First-principles data

B3LYP-D4/C-PCM with no outer waters gives aqueous [Ni(OH)(H2O)5]⁺ (octahedral, triplet) a highest normal-mode frequency (harmonic) of 3829 cm^-1. B3LYP-D4/C-PCM with no outer waters predicts that [NbOCl2(OH)3]2- in aqueous media (distorted octahedral structure, 2S + 1 = 1) has a highest normal-mode frequency (harmonic) of 3782 cm^-1. B3LYP-D4/C-PCM with no outer waters gives [MoO2Cl(OH)(H2O)2] dissolved in water (distorted octahedral structure, 2S + 1 = 1) a highest normal-mode frequency (harmonic) of 3822 cm^-1. B3LYP-D4/C-PCM with no outer waters predicts that [MoO2Cl2(H2O)2] dissolved in water (distorted octahedral structure, 2S + 1 = 1) has a highest normal-mode frequency (harmonic) of 3811 cm^-1. B3LYP-D4/C-PCM with no outer waters predicts that [MoO2(C3H5O3)(OH)(H2O)] dissolved in water (distorted octahedral, singlet, ligand bound by 1 alcohol O and 1 carboxyl O, protonated at carboxyl O; ligand, in any protonation state: L-lactate) has a highest normal-mode frequency (harmonic) of 3833 cm^-1. B3LYP-D4/C-PCM with no outer waters predicts that aqueous [Ga(C6H6O7)(H2O)4]⁺ (octahedral, singlet, ligand bound by 1 alcohol O and 1 carboxyl O, protonated at carboxyl O ×2; ligand, in any protonation state: citrate) has a highest normal-mode frequency (harmonic) of 3799 cm^-1. B3LYP-D4/C-PCM with no outer waters predicts that [Mn(H3SiO4)(H2O)5]⁺ dissolved in water (octahedral, sextet, ligand bound by 1 O, protonated at O ×3; ligand, in any protonation state: silicate) has a highest normal-mode frequency (harmonic) of 3834 cm^-1. B3LYP-D4/C-PCM with no outer waters predicts that aqueous C2H3O2⁻ (singlet; ligand, in any protonation state: acetate) has a highest normal-mode frequency (harmonic) of 3145 cm^-1.